Computed values

At the r²SCAN level, Zr3Rh4Ge4 (Immm) shows a plasma frequency of 3.01 eV, a rms Fermi velocity of 3.29 ×10⁵ m/s, a resistivity times mean free path of 20.4 ×10⁻¹⁶ Ω m², a lowest plasma frequency of 2.32 eV, a highest plasma frequency of 3.95 eV and a resistivity times mean free path along best axis of 12.9 ×10⁻¹⁶ Ω m².
At the r²SCAN level, YPt2Ge3 (C2/m, No. 12) shows a plasma frequency of 3.45 eV, a rms Fermi velocity of 5.82 ×10⁵ m/s, a resistivity times mean free path of 25.9 ×10⁻¹⁶ Ω m², a lowest plasma frequency of 2.26 eV, a highest plasma frequency of 4.65 eV and a resistivity times mean free path along best axis of 14.9 ×10⁻¹⁶ Ω m².
At the r²SCAN level, Mg4CoIn (Immm, No. 71) shows a plasma frequency of 2.77 eV, a rms Fermi velocity of 5.32 ×10⁵ m/s, a resistivity times mean free path of 37.1 ×10⁻¹⁶ Ω m², a lowest plasma frequency of 2.36 eV, a highest plasma frequency of 3.14 eV and a resistivity times mean free path along best axis of 29.0 ×10⁻¹⁶ Ω m².
At the r²SCAN level, MgAg14Al (Amm2, No. 38) shows a plasma frequency of 6.71 eV, a rms Fermi velocity of 10.1 ×10⁵ m/s, a resistivity times mean free path of 12.1 ×10⁻¹⁶ Ω m², a lowest plasma frequency of 6.59 eV, a highest plasma frequency of 6.80 eV and a resistivity times mean free path along best axis of 11.8 ×10⁻¹⁶ Ω m².
According to r²SCAN, Hf2Se3 (P21/m) has a plasma frequency of 0.70 eV, a rms Fermi velocity of 1.98 ×10⁵ m/s, a resistivity times mean free path of 218 ×10⁻¹⁶ Ω m², a lowest plasma frequency of 0.53 eV, a highest plasma frequency of 0.84 eV and a resistivity times mean free path along best axis of 147 ×10⁻¹⁶ Ω m².
At the r²SCAN level, La2Co2GaC (Immm, No. 71) shows a plasma frequency of 2.36 eV, a rms Fermi velocity of 2.71 ×10⁵ m/s, a resistivity times mean free path of 26.2 ×10⁻¹⁶ Ω m², a lowest plasma frequency of 2.07 eV, a highest plasma frequency of 2.72 eV and a resistivity times mean free path along best axis of 22.2 ×10⁻¹⁶ Ω m².
According to r²SCAN, La6Ir3Ag (P21/m) has a plasma frequency of 1.87 eV, a rms Fermi velocity of 2.52 ×10⁵ m/s, a resistivity times mean free path of 38.3 ×10⁻¹⁶ Ω m², a lowest plasma frequency of 1.58 eV, a highest plasma frequency of 2.18 eV and a resistivity times mean free path along best axis of 29.8 ×10⁻¹⁶ Ω m².
At the r²SCAN+rVV10 level, La4AsP2S (Imma, No. 74) shows a plasma frequency of 3.37 eV, a rms Fermi velocity of 6.83 ×10⁵ m/s, a resistivity times mean free path of 29.8 ×10⁻¹⁶ Ω m², a lowest plasma frequency of 3.36 eV, a highest plasma frequency of 3.38 eV and a resistivity times mean free path along best axis of 29.3 ×10⁻¹⁶ Ω m².
According to r²SCAN, Ba2Sr2Au3 (I2_13, No. 199) has a plasma frequency of 2.15 eV, a rms Fermi velocity of 3.05 ×10⁵ m/s and a resistivity times mean free path of 35.5 ×10⁻¹⁶ Ω m².
According to r²SCAN, Mo3Al4Ge2 (C2) has a plasma frequency of 2.50 eV, a rms Fermi velocity of 3.30 ×10⁵ m/s, a resistivity times mean free path of 29.3 ×10⁻¹⁶ Ω m², a lowest plasma frequency of 1.97 eV, a highest plasma frequency of 3.14 eV and a resistivity times mean free path along best axis of 19.6 ×10⁻¹⁶ Ω m².
At the r²SCAN level, RhPd3Sn2 (Pmc2_1, No. 26) shows a plasma frequency of 3.16 eV, a rms Fermi velocity of 4.99 ×10⁵ m/s, a resistivity times mean free path of 26.2 ×10⁻¹⁶ Ω m², a lowest plasma frequency of 2.54 eV, a highest plasma frequency of 3.96 eV and a resistivity times mean free path along best axis of 16.7 ×10⁻¹⁶ Ω m².
At the r²SCAN level, LuMn4Al8 (I4/mmm) shows a plasma frequency of 2.64 eV, a rms Fermi velocity of 3.78 ×10⁵ m/s, a resistivity times mean free path of 28.2 ×10⁻¹⁶ Ω m², a lowest plasma frequency of 2.32 eV, a highest plasma frequency of 3.17 eV and a resistivity times mean free path along best axis of 19.1 ×10⁻¹⁶ Ω m².
According to r²SCAN, ZrAsSe (P4/nmm, No. 129) has a plasma frequency of 4.83 eV, a rms Fermi velocity of 7.22 ×10⁵ m/s, a resistivity times mean free path of 17.3 ×10⁻¹⁶ Ω m², a lowest plasma frequency of 1.28 eV, a highest plasma frequency of 5.84 eV and a resistivity times mean free path along best axis of 12.2 ×10⁻¹⁶ Ω m².
According to r²SCAN, Ca2Rh2In3Sn (Cm) has a plasma frequency of 4.47 eV, a rms Fermi velocity of 5.98 ×10⁵ m/s, a resistivity times mean free path of 15.4 ×10⁻¹⁶ Ω m², a lowest plasma frequency of 3.42 eV, a highest plasma frequency of 4.99 eV and a resistivity times mean free path along best axis of 12.5 ×10⁻¹⁶ Ω m².
At the r²SCAN level, NbIr6Zn5 (Cmmm, No. 65) shows a plasma frequency of 5.06 eV, a rms Fermi velocity of 6.46 ×10⁵ m/s, a resistivity times mean free path of 13.1 ×10⁻¹⁶ Ω m², a lowest plasma frequency of 4.61 eV, a highest plasma frequency of 5.61 eV and a resistivity times mean free path along best axis of 11.1 ×10⁻¹⁶ Ω m².
At the r²SCAN level, TmPtAs (P6_3/mmc, No. 194) shows a plasma frequency of 3.27 eV, a rms Fermi velocity of 6.25 ×10⁵ m/s, a resistivity times mean free path of 30.0 ×10⁻¹⁶ Ω m², a lowest plasma frequency of 2.73 eV, a highest plasma frequency of 4.15 eV and a resistivity times mean free path along best axis of 17.7 ×10⁻¹⁶ Ω m².
According to r²SCAN, BaAgAu4Sn2 (R-3m) has a plasma frequency of 4.26 eV, a rms Fermi velocity of 8.28 ×10⁵ m/s, a resistivity times mean free path of 23.3 ×10⁻¹⁶ Ω m², a lowest plasma frequency of 1.27 eV, a highest plasma frequency of 5.14 eV and a resistivity times mean free path along best axis of 16.2 ×10⁻¹⁶ Ω m².
According to r²SCAN, YAu4In (Cmmm) has a plasma frequency of 4.93 eV, a rms Fermi velocity of 7.17 ×10⁵ m/s, a resistivity times mean free path of 15.6 ×10⁻¹⁶ Ω m², a lowest plasma frequency of 4.73 eV, a highest plasma frequency of 5.25 eV and a resistivity times mean free path along best axis of 13.0 ×10⁻¹⁶ Ω m².
According to r²SCAN, HfSnS2 (R-3m, No. 166) has a plasma frequency of 5.33 eV, a rms Fermi velocity of 7.47 ×10⁵ m/s, a resistivity times mean free path of 13.9 ×10⁻¹⁶ Ω m², a lowest plasma frequency of 3.61 eV, a highest plasma frequency of 6.01 eV and a resistivity times mean free path along best axis of 11.4 ×10⁻¹⁶ Ω m².
According to r²SCAN, La4CoPt (C2/c, No. 15) has a plasma frequency of 1.92 eV, a rms Fermi velocity of 2.10 ×10⁵ m/s, a resistivity times mean free path of 30.1 ×10⁻¹⁶ Ω m², a lowest plasma frequency of 1.72 eV, a highest plasma frequency of 2.05 eV and a resistivity times mean free path along best axis of 27.8 ×10⁻¹⁶ Ω m².
According to r²SCAN+rVV10, BiIrTe (P21/c) has a plasma frequency of 1.65 eV, a rms Fermi velocity of 4.39 ×10⁵ m/s, a resistivity times mean free path of 84.7 ×10⁻¹⁶ Ω m², a lowest plasma frequency of 1.42 eV, a highest plasma frequency of 1.87 eV and a resistivity times mean free path along best axis of 67.3 ×10⁻¹⁶ Ω m².
According to r²SCAN, FeRhPdPt (I-4m2, No. 119) has a plasma frequency of 4.76 eV, a rms Fermi velocity of 4.85 ×10⁵ m/s, a resistivity times mean free path of 12.5 ×10⁻¹⁶ Ω m², a lowest plasma frequency of 4.68 eV, a highest plasma frequency of 4.91 eV and a resistivity times mean free path along best axis of 10.8 ×10⁻¹⁶ Ω m².
According to r²SCAN, SrPdAl2 (Cmcm, No. 63) has a plasma frequency of 4.49 eV, a rms Fermi velocity of 6.36 ×10⁵ m/s, a resistivity times mean free path of 16.5 ×10⁻¹⁶ Ω m², a lowest plasma frequency of 3.59 eV, a highest plasma frequency of 5.08 eV and a resistivity times mean free path along best axis of 13.5 ×10⁻¹⁶ Ω m².
At the r²SCAN level, Y2RuPdGa4 (Amm2, No. 38) shows a plasma frequency of 3.80 eV, a rms Fermi velocity of 3.87 ×10⁵ m/s, a resistivity times mean free path of 14.4 ×10⁻¹⁶ Ω m², a lowest plasma frequency of 3.16 eV, a highest plasma frequency of 4.41 eV and a resistivity times mean free path along best axis of 11.4 ×10⁻¹⁶ Ω m².